DFT (r2SCAN) predicts that Li₂Sr₂ScAlN₄ (P2₁, #4) has an E_form of -1.1 eV/atom.

DFT (r2SCAN) gives the (213̄1) Ac₆WO₁₂ surface (R3̄, #148) an ionisation energy of 5.1 eV.

hybrid DFT (HSE06) predicts that La5Al3Ti3O18 (P3) has an E_form of -3.4 eV/atom.

rev-vdW-DF2 gives Cs3Li2CuSeS2 (P21/m) a density of 4.05 g/cm^3 and an energy above the convex hull of competing phases of 33 meV atom⁻¹.

r2SCAN+rVV10 gives Bi6CuZr6S19Cl5 (Pmn21) a density of 4.85 g/cm^3, an energy above the convex hull of competing phases of 42 meV atom⁻¹ and a cohesive energy per atom of 4.46 eV/atom.

DFT (r2SCAN) gives YGa₃ (Pm3̄m, #221) a magnetization M of 0.0 μ_B/atom.

DFT (r2SCAN) predicts that Ca₃Al₂Te₂O₁₂ (P1, #1) has a cell volume per atom of 11 Å³/atom.

DFT (r2SCAN) predicts that CuGa2TaN4 (Pmn21) has a bulk modulus K of 174 GPa.